1. monoclinic Ba5S6Y in C2/m: r2SCAN+rVV10 worst-axis ρ0λ 59.1 ×10⁻¹⁶ Ω m²